First-principles data

1. isolated neutral P–Cr diatomic system, lowest electronic state found, spin-unrestricted: scalar-relativistic MP2 (remark: unlike r2SCAN's) number of excess majority-spin electrons at a distance of 0.7 Å 3, number of excess majority-spin electrons at a distance of 0.8 Å 1, number of excess majority-spin electrons at a distance of 0.9 Å 1
2. isolated neutral P–Co diatomic system, lowest electronic state found, spin-unrestricted: scalar-relativistic LDA (remark: unlike r2SCAN's) number of excess majority-spin electrons at a distance of 1.2 Å 0.00, number of excess majority-spin electrons at a distance of 1.6 Å 0.00, number of excess majority-spin electrons at a distance of 1.8 Å 0.00, number of excess majority-spin electrons at a distance of 2 Å 2
3. an isolated pair of neutral H and Pb atoms, lowest electronic state found, spin-unrestricted: scalar-relativistic r2SCAN number of excess majority-spin electrons at a distance of 0.07 Å 3, number of excess majority-spin electrons at a distance of 0.1 Å 3, number of excess majority-spin electrons at a distance of 0.125 Å 3, number of excess majority-spin electrons at a distance of 0.15 Å 3, number of excess majority-spin electrons at a distance of 0.2 Å 3, number of excess majority-spin electrons at a distance of 0.25 Å 3
4. an isolated pair of neutral Zr and I atoms, lowest electronic state found, spin-unrestricted: scalar-relativistic r2SCAN number of excess majority-spin electrons at a distance of 0.35 Å 3, number of excess majority-spin electrons at a distance of 0.4 Å 1, number of excess majority-spin electrons at a distance of 0.45 Å 1, number of excess majority-spin electrons at a distance of 0.5 Å 5, number of excess majority-spin electrons at a distance of 0.6 Å 1, number of excess majority-spin electrons at a distance of 0.7 Å 1
5. isolated neutral Sc–Kr diatomic system, lowest electronic state found, spin-unrestricted: scalar-relativistic Hartree-Fock (remark: unlike r2SCAN's) number of excess majority-spin electrons at a distance of 0.9 Å 5, number of excess majority-spin electrons at a distance of 1.2 Å 5
6. an isolated pair of neutral Cr and Zr atoms, lowest electronic state found, spin-unrestricted: scalar-relativistic MP2 (remark: unlike r2SCAN's) number of excess majority-spin electrons at a distance of 1.5 Å 0.00, number of excess majority-spin electrons at a distance of 1.8 Å 0.00
7. isolated neutral Sc–W diatomic system, lowest electronic state found, spin-unrestricted: scalar-relativistic r2SCAN number of excess majority-spin electrons at a distance of 0.7 Å 1, number of excess majority-spin electrons at a distance of 0.8 Å 1, number of excess majority-spin electrons at a distance of 0.9 Å 1, number of excess majority-spin electrons at a distance of 1 Å 1, number of excess majority-spin electrons at a distance of 1.1 Å 1, number of excess majority-spin electrons at a distance of 1.2 Å 1
8. isolated neutral Be–Ag diatomic system, lowest electronic state found, spin-unrestricted: scalar-relativistic r2SCAN number of excess majority-spin electrons at a distance of 0.9 Å 1, number of excess majority-spin electrons at a distance of 1 Å 1, number of excess majority-spin electrons at a distance of 1.1 Å 1, number of excess majority-spin electrons at a distance of 1.2 Å 1, number of excess majority-spin electrons at a distance of 1.3 Å 1, number of excess majority-spin electrons at a distance of 1.4 Å 1
9. isolated neutral F–Y diatomic system, lowest electronic state found, spin-unrestricted: scalar-relativistic LDA (remark: unlike r2SCAN's) number of excess majority-spin electrons at a distance of 0.3 Å 2, number of excess majority-spin electrons at a distance of 0.35 Å 2, number of excess majority-spin electrons at a distance of 0.4 Å 2, number of excess majority-spin electrons at a distance of 0.45 Å 2, number of excess majority-spin electrons at a distance of 0.5 Å 2, number of excess majority-spin electrons at a distance of 0.6 Å 2
10. isolated neutral Rh–In diatomic system, lowest electronic state found, spin-unrestricted: scalar-relativistic PBE0 (remark: unlike r2SCAN's) number of excess majority-spin electrons at a distance of 0.4 Å 2
11. isolated neutral Co–In diatomic system, lowest electronic state found, spin-unrestricted: scalar-relativistic Hartree-Fock (remark: unlike r2SCAN's) number of excess majority-spin electrons at a distance of 0.3 Å 2, number of excess majority-spin electrons at a distance of 0.9 Å 4, number of excess majority-spin electrons at a distance of 1 Å 4, number of excess majority-spin electrons at a distance of 1.2 Å 2, number of excess majority-spin electrons at a distance of 1.3 Å 4, number of excess majority-spin electrons at a distance of 1.4 Å 4
12. an isolated pair of neutral H and Si atoms, lowest electronic state found, spin-unrestricted: scalar-relativistic r2SCAN number of excess majority-spin electrons at a distance of 0.05 Å 3, number of excess majority-spin electrons at a distance of 0.07 Å 3, number of excess majority-spin electrons at a distance of 0.1 Å 3, number of excess majority-spin electrons at a distance of 0.125 Å 3, number of excess majority-spin electrons at a distance of 0.15 Å 3, number of excess majority-spin electrons at a distance of 0.2 Å 3
13. isolated neutral C–O diatomic system, lowest electronic state found, spin-unrestricted: scalar-relativistic r2SCAN number of excess majority-spin electrons at a distance of 0.05 Å 2, number of excess majority-spin electrons at a distance of 0.07 Å 0.00, number of excess majority-spin electrons at a distance of 0.1 Å 0.00, number of excess majority-spin electrons at a distance of 0.125 Å 0.00, number of excess majority-spin electrons at a distance of 0.15 Å 0.00, number of excess majority-spin electrons at a distance of 0.2 Å 0.00
14. an isolated pair of neutral Cl and Ca atoms, lowest electronic state found, spin-unrestricted: scalar-relativistic LDA (remark: unlike r2SCAN's) number of excess majority-spin electrons at a distance of 1 Å 1
15. isolated neutral Be–V diatomic system, lowest electronic state found, spin-unrestricted: scalar-relativistic CCSD(T) (remark: unlike r2SCAN's) number of excess majority-spin electrons at a distance of 0.2 Å 3, number of excess majority-spin electrons at a distance of 1.3 Å 1, number of excess majority-spin electrons at a distance of 1.5 Å 3
16. isolated neutral I–Au diatomic system, lowest electronic state found, spin-unrestricted: scalar-relativistic MP2 (remark: unlike r2SCAN's) number of excess majority-spin electrons at a distance of 0.6 Å 2, number of excess majority-spin electrons at a distance of 0.7 Å 2, number of excess majority-spin electrons at a distance of 0.9 Å 2
17. an isolated pair of neutral Ca and Zr atoms, lowest electronic state found, spin-unrestricted: scalar-relativistic MP2 (remark: unlike r2SCAN's) number of excess majority-spin electrons at a distance of 0.6 Å 0.00, number of excess majority-spin electrons at a distance of 0.8 Å 0.00, number of excess majority-spin electrons at a distance of 1 Å 2, number of excess majority-spin electrons at a distance of 1.8 Å 0.00, number of excess majority-spin electrons at a distance of 2 Å 0.00
18. an isolated pair of neutral C and Ti atoms, lowest electronic state found, spin-unrestricted: scalar-relativistic r2SCAN number of excess majority-spin electrons at a distance of 0.1 Å 2, number of excess majority-spin electrons at a distance of 0.6 Å 2, number of excess majority-spin electrons at a distance of 0.7 Å 2, number of excess majority-spin electrons at a distance of 0.8 Å 2, number of excess majority-spin electrons at a distance of 0.9 Å 2, number of excess majority-spin electrons at a distance of 1.1 Å 0.00
19. an isolated pair of neutral Se and Br atoms, lowest electronic state found, spin-unrestricted: scalar-relativistic ωB97M-V (remark: unlike r2SCAN's) number of excess majority-spin electrons at a distance of 0.5 Å 1
20. isolated neutral S–Pb diatomic system, lowest electronic state found, spin-unrestricted: scalar-relativistic r2SCAN number of excess majority-spin electrons at a distance of 0.3 Å 2, number of excess majority-spin electrons at a distance of 0.35 Å 2, number of excess majority-spin electrons at a distance of 0.4 Å 2, number of excess majority-spin electrons at a distance of 0.45 Å 4, number of excess majority-spin electrons at a distance of 0.5 Å 2, number of excess majority-spin electrons at a distance of 0.6 Å 2
21. an isolated pair of neutral In and Pt atoms, lowest electronic state found, spin-unrestricted: scalar-relativistic Hartree-Fock (remark: unlike r2SCAN's) number of excess majority-spin electrons at a distance of 0.5 Å 3, number of excess majority-spin electrons at a distance of 1 Å 3, number of excess majority-spin electrons at a distance of 1.1 Å 3, number of excess majority-spin electrons at a distance of 1.2 Å 3
22. isolated neutral Pb–Bi diatomic system, lowest electronic state found, spin-unrestricted: scalar-relativistic r2SCAN number of excess majority-spin electrons at a distance of 0.45 Å 1, number of excess majority-spin electrons at a distance of 0.5 Å 3, number of excess majority-spin electrons at a distance of 0.6 Å 1, number of excess majority-spin electrons at a distance of 0.7 Å 3, number of excess majority-spin electrons at a distance of 0.8 Å 3, number of excess majority-spin electrons at a distance of 1 Å 1
23. isolated neutral P–Mo diatomic system, lowest electronic state found, spin-unrestricted: scalar-relativistic MP2 (remark: unlike r2SCAN's) number of excess majority-spin electrons at a distance of 1.3 Å 1
24. isolated neutral Cr–Mn diatomic system, lowest electronic state found, spin-unrestricted: scalar-relativistic r2SCAN number of excess majority-spin electrons at a distance of 1.2 Å 1, number of excess majority-spin electrons at a distance of 1.3 Å 1
25. isolated neutral Ar–Zn diatomic system, lowest electronic state found, spin-unrestricted: scalar-relativistic Hartree-Fock (remark: unlike r2SCAN's) number of excess majority-spin electrons at a distance of 0.35 Å 2
26. isolated neutral Cl–Ga diatomic system, lowest electronic state found, spin-unrestricted: scalar-relativistic r2SCAN number of excess majority-spin electrons at a distance of 1.1 Å 0.00, number of excess majority-spin electrons at a distance of 1.2 Å 0.00, number of excess majority-spin electrons at a distance of 1.3 Å 0.00, number of excess majority-spin electrons at a distance of 1.4 Å 0.00, number of excess majority-spin electrons at a distance of 1.5 Å 0.00, number of excess majority-spin electrons at a distance of 1.6 Å 0.00
27. isolated neutral Te–Pt diatomic system, lowest electronic state found, spin-unrestricted: scalar-relativistic PBE0 (remark: unlike r2SCAN's) number of excess majority-spin electrons at a distance of 0.4 Å 0.00
28. an isolated pair of neutral As and Re atoms, lowest electronic state found, spin-unrestricted: scalar-relativistic MP2 (remark: unlike r2SCAN's) number of excess majority-spin electrons at a distance of 1.4 Å 2, number of excess majority-spin electrons at a distance of 1.5 Å 2, number of excess majority-spin electrons at a distance of 1.6 Å 2, number of excess majority-spin electrons at a distance of 2 Å 0.00, number of excess majority-spin electrons at a distance of 2.2 Å 0.00
29. isolated neutral In–W diatomic system, lowest electronic state found, spin-unrestricted: scalar-relativistic ωB97M-V (remark: unlike r2SCAN's) number of excess majority-spin electrons at a distance of 1 Å 1
30. isolated neutral Rb–Rb atom pair, lowest electronic state found, spin-unrestricted: scalar-relativistic PBE0 (remark: unlike r2SCAN's) number of excess majority-spin electrons at a distance of 1.3 Å 2
31. an isolated pair of neutral O and Zr atoms, lowest electronic state found, spin-unrestricted: scalar-relativistic r2SCAN number of excess majority-spin electrons at a distance of 0.15 Å 0.00, number of excess majority-spin electrons at a distance of 0.2 Å 0.00, number of excess majority-spin electrons at a distance of 0.25 Å 2, number of excess majority-spin electrons at a distance of 0.3 Å 2, number of excess majority-spin electrons at a distance of 0.35 Å 2, number of excess majority-spin electrons at a distance of 0.4 Å 2
32. isolated neutral C–La diatomic system, lowest electronic state found, spin-unrestricted: scalar-relativistic r2SCAN number of excess majority-spin electrons at a distance of 1 Å 1, number of excess majority-spin electrons at a distance of 1.1 Å 1, number of excess majority-spin electrons at a distance of 1.2 Å 1, number of excess majority-spin electrons at a distance of 1.3 Å 1, number of excess majority-spin electrons at a distance of 1.4 Å 1, number of excess majority-spin electrons at a distance of 1.5 Å 1